DFT (r2SCAN) gives Gd₃Pt₄ (R3̄) a formation energy per atom of -1.23 eV atom⁻¹. r²SCAN+rVV10 gives scandium(III) selenide (P2₁/m) a formation energy per atom of -1.94 eV atom⁻¹. DFT (r2SCAN) gives FeNi₈Ge₂ (Immm) a formation energy per atom of -0.14 eV atom⁻¹. r²SCAN+rVV10 predicts that C₁₂H₁₀CuN₁₂ (P1̄) has a formation energy per atom of 0.07 eV atom⁻¹. DFT (r2SCAN) predicts that TiTaNb (Fmm2) has a formation energy per atom of 0.04 eV atom⁻¹. DFT (r2SCAN) predicts that Li₃Sc₃TiS₈ (R3̄m) has a formation energy per atom of -1.91 eV atom⁻¹. DFT (r2SCAN) predicts that ScMnC (C2/m) has a formation energy per atom of -0.29 eV atom⁻¹. DFT (r2SCAN) gives La₆GaSn₂ (P6̄2m) a formation energy per atom of -0.68 eV atom⁻¹. DFT (r2SCAN) predicts that LaCuTa₂O₇Cl (P4/mmm) has a formation energy per atom of -2.78 eV atom⁻¹. DFT (r2SCAN) predicts that TiVB (Cmcm) has a formation energy per atom of -0.58 eV atom⁻¹. DFT (r2SCAN) predicts that HfCoGa₂ (I4mm) has a formation energy per atom of -0.48 eV atom⁻¹. DFT (r2SCAN) gives LaNiPdSb₂ (P4/nmm) a formation energy per atom of -0.88 eV atom⁻¹. DFT (r2SCAN) predicts that Fe₄ZnAl₅ (Pmmm) has a formation energy per atom of -0.16 eV atom⁻¹. Experimentally, Co5As2 (phase not stated) has a formation enthalpy of -111.3 kJ/mol. DFT (r2SCAN) predicts that Co₅As₂ (P6₃cm) has a formation energy per atom of 0.01 eV atom⁻¹. r²SCAN+rVV10 gives Cs₂PbIBrCl₂ (I4mm) a formation energy per atom of -1.74 eV atom⁻¹. DFT (r2SCAN) predicts that Ti₂Pd₂InSb (I4̄2d) has a formation energy per atom of -0.60 eV atom⁻¹.